Computed values

Crystal & Symmetry & Theory & Average DOS within approximately ±0.2 eV of the Fermi level [states/eV per atom] \\
\hline
Sc$_2$SnN$_3$ & P$\bar{3}$m1, #164 & r²SCAN & 0.226 \\